With PET-OMAD-S (machine-learned potential), we obtain for CdIn₂O₆Si [R-3] a c44 of 53.46 GPa, a VRH Poisson's ratio of 0.298, a polycrystalline P-wave velocity of 6.099 km s⁻¹, a vt (polycrystal) of 3.270 km s⁻¹ and an elastic Debye temperature θD of 483.0 K. With r2SCAN meta-GGA, we obtain for ZrRuCu2 [P4/mmm] a basal-plane ρλ of 30.61 10⁻¹⁶ Ω m² and a ρλ figure of merit for c-axis transport of 38.45 10⁻¹⁶ Ω m². With AM05, we obtain for LaAuGa2 [R-3m] an electronic density of states near the Fermi level (within about 0.2 eV) of 0.477 states/eV per atom and a mean Fermi speed of 5.401 10⁵ m/s. With DFT (PBEsol), we obtain for Pb4SSe2Te [P4/mmm] (-0.5% biaxial strain in the (001) plane) a lowest q = 0 optical phonon frequency ν_opt (minus sign if imaginary) of -31.42 cm⁻¹. With HSE06 hybrid DFT, we obtain for La₆MnN₂Zn [I4/mmm] (biaxially strained by +1.2% in the (110) plane) a theoretical band-gap energy of 0.0 eV. Calculations on Sr4PbSe5 [I4/m] with mBEEF yield an orientationally averaged effective hole mass (harmonic average) of 0.391 m_e. Calculations on MgPb₄Se₄Te [I4/m] with DFT (PBEsol) yield a K0 of 49 GPa. With DFT-LDA, we obtain for ScAlB4 [Pmmm] a V/N of 9 Å3/atom. With LAK, we obtain for orthorhombic palladium monosilicide (-3.6% biaxial strain in (100), no Poisson relaxation) an electronic density of states near the Fermi level (within about 0.2 eV) of 0.256 states/eV per atom. With WC, we obtain for Fe₃Rh₂ [I4/mmm] (remark: doubtful: it includes the strain energy of another functional's geometry) an E_form of 0.0 eV per atom. Calculations on Fe₅Sn [Cmmm] with DFT (PBEsol) (remark: without LO-TO splitting) yield an ω_max(Γ) of 316 cm⁻¹. With DFT (PBEsol), we obtain for NaCl-type cadmium selenide (biaxially strained by -2% in the (001) plane) an electronic density of states near the Fermi level (within about 0.2 eV) of 0.252 states/eV per atom, a mean Fermi speed of 4.411 10⁵ m/s, an intraband plasma frequency ωp (isotropic average) of 2.372 eV, an ab-plane unscreened plasma frequency of 2.568 eV, an ωp ∥ c of 1.923 eV and an orientation-averaged ρλ product of 44.94 10⁻¹⁶ Ω m². With HISS, we obtain for AlGaIn₂N₃Sb [Pm] a theoretical band-gap energy of 0.0 eV. With DFT-LDA, we obtain for HgRb₂Te [Fm-3m] a theoretical minimum vertical band gap of 1.780 eV. Calculations on CuSTeY [R-3m] with r2SCAN+D3(BJ) (remark: doubtful) yield a CBM effective mass of 0.50 m_e. With r2SCAN meta-GGA, we obtain for BaAl2S4 [I422] an E_form of -1.7 eV per atom. Calculations on BaBrS [Immm] with optPBE-vdW yield a lowest q = 0 optical phonon frequency ν_opt (minus sign if imaginary) of 49.96 cm⁻¹. With AM05, we obtain for AuHfInIr [F-43m] a V/N of 18 Å3/atom. In experiments on unstrained Ni2B (CuAl2 type, I4/mcm), a = 4.99, c = 4.244 Å. In experiments on unstrained Ni2B (I4/mcm), the density is 8.03 g/cm³ (X-ray). With r2SCAN meta-GGA, we obtain for dinickel boride [I4/mcm] ([001] axis strained uniaxially by +1.2%) a lattice parameter a of 4.912 angstrom, a c-axis length of 4.264 angstrom, a ρ_calc of 8.277 g/cc, a mean NN distance of 2.112 angstrom, a minimum distance from Ni to its nearest neighbors of 2.112 angstrom and a maximum first-shell bond length around nickel of 2.708 angstrom. Calculations on CuIrMg₄ [I422] (at a pressure of 2.5 GPa) with PET-OMAD-S (machine-learned potential) yield a V/N of 17 Å3/atom. Calculations on MgOZr₃ [Pm-3m] with HSE06 hybrid DFT yield a Voigt–Reuss–Hill shear modulus of 19.63 GPa, an aggregate Young's modulus Y (VRH) of 55.97 GPa, a c11 of 135.0 GPa, a c12 of 121.5 GPa, a c44 of 38.55 GPa and a VRH Poisson's ratio of 0.426. With r2SCAN meta-GGA, we obtain for ZnO [F-43m] (-0.8% uniaxial strain along [110]) a lowest q = 0 optical phonon frequency ν_opt (minus sign if imaginary) of 389.1 cm⁻¹. Calculations on LuO₆ScY₂ [P3m1] with HSE06 hybrid DFT yield a theoretical minimum vertical band gap of 5.846 eV. With vdW-DF, we obtain for ZrInSeS [R3m] (remark: doubtful: it includes the strain energy of another functional's geometry) an E_form of -1.2 eV per atom. With DFT-LDA, we obtain for InIrPdSc [I-4m2] (remark: without LO-TO splitting) an ω_max(Γ) of 260 cm⁻¹. With HSE06 hybrid DFT, we obtain for B20 CoGe [P213] an E_form of 0.1 eV per atom. Calculations on ordered Mg₀.₇₅Cd₀.₂₅O [R-3m] (in the Mg₃ZnO₄ lattice) with HSE06 hybrid DFT yield a theoretical minimum vertical band gap of 4.570 eV. With r2SCAN meta-GGA, we obtain for As₂Ga₇Sb₅ [R3m] a lattice parameter a of 4.251 angstrom, a c-axis length of 72.72 angstrom, a ρ_calc of 5.458 g/cc, a mean NN distance of 2.571 angstrom, a minimum distance from As to its nearest neighbors of 2.454 angstrom and a maximum first-shell bond length around arsenic of 2.561 angstrom. With r2SCAN meta-GGA, we obtain for BeMgCd2Se4 [P-42m] a low-frequency dielectric constant of 9. With rVV10, we obtain for TaWS4 [P1] an electronic density of states near the Fermi level (within about 0.4 eV) of 0.470 states/eV per atom. Calculations on AgMgSn₂ [P4/mmm] with rMS-RPBEl yield an electronic density of states near the Fermi level (within about 0.2 eV) of 0.353 states/eV per atom and a mean Fermi speed of 10.55 10⁵ m/s. With EAM (force field), we obtain for CoFe₃Ni₂ [P4/mmm] a c44 of 98.54 GPa, a VRH Poisson's ratio of 0.344, a polycrystalline P-wave velocity of 4.944 km s⁻¹, a vt (polycrystal) of 2.409 km s⁻¹ and an elastic Debye temperature θD of 358.5 K.